Computed values

Crystal & Space group & Method & B$_0$ [GPa] & experiment \\
\hline
Ga2TeSeS & Cc & r²SCAN+rVV10 & 33 & - \\
NbP$_2$Se$_6$ & P1 & r²SCAN+rVV10 & 20 & - \\
C$_{16}$H$_{12}$CdN$_6$S$_4$ & P2$_1$/c & r²SCAN+rVV10 & 15 & - \\
NaCl-type SnAs & - & r2SCAN & 72 & - \\
Sc$_6$SnSb$_5$ & C2/m & r²SCAN+rVV10 & 71 & - \\
ordered Sr$_{0.5}$Ca$_{0.5}$FeAsF & P4mm & r2SCAN & 69 & - \\
Sr2PdZn & R3m & r²SCAN+rVV10 & 27 & - \\
Sc$_3$C$_2$F & Immm & r2SCAN & 135 & - \\
CaRuCuGe$_2$ & I-4m2 & r2SCAN & 98 & - \\
Ba$_2$O & P4/nmm & r²SCAN+rVV10 & 19 & - \\
Cs$_3$Zr$_2$I$_9$ & P6$_3$/mmc & r²SCAN+rVV10 & 14 & - \\
C$_8$H$_{10}$CuNS & R3 & r²SCAN+rVV10 & 12 & - \\
ZrTi$_2$Al$_4$ & I4/mmm & r2SCAN & 117 & - \\
Ca$_3$Se$_2$S & Immm & r²SCAN+rVV10 & 57 & - \\
LaFeSi2 & P21/m & r2SCAN & 94 & - \\
body-centered cubic Na & - & r2SCAN & 8 & bulk modulus 6.42 GPa \\
Sc$_4$RuGa$_3$ & P4/mmm & r2SCAN & 98 & - \\
Ba$_3$V$_2$O$_7$ & I4/mmm & r²SCAN+U & 116 & - \\
Sc$_2$Rh$_3$Ir$_3$ & Pmmm & r2SCAN & 234 & - \\
Cu$_2$Ta$_4$O$_{11}$ & C2/c & r2SCAN & 195 & - \\
CaCuZnGe$_2$ & I-4m2 & r2SCAN & 78 & - \\
PbNiCo$_3$O$_8$ & C2/m & r²SCAN+U & 127 & - \\
La$_4$BiSe$_3$ & I4/mmm & r²SCAN+rVV10 & 68 & - \\
Co6Ge2Si & Amm2 & r2SCAN & 195 & - \\
Mg$_3$PdIn & C2/m & r2SCAN & 58 & - \\
Na4Ga3Ge3O12Cl & P-43n & r2SCAN & 56 & - \\
Gd$_5$Sn$_3$ & P6$_3$/mcm & r2SCAN & 60 & - \\
Ba$_5$NbN$_5$ & Pbcm & r2SCAN & 66 & - \\
Sc4PtAu3 & Pmm2 & r2SCAN & 112 & - \\
SrAg$_2$F$_6$ & P2$_1$/m & r2SCAN & 43 & - \\
Sr2Cu(SeO3)2Cl2 & P21/c & r2SCAN & 55 & - \\
Ba2ScGeO6 & Fm-3m & r2SCAN & 154 & - \\